According to r²SCAN+rVV10, orthorhombic Fe2GeSe4 (space group Pma2, #28) has a calculated minimum direct band gap of 0.47 eV.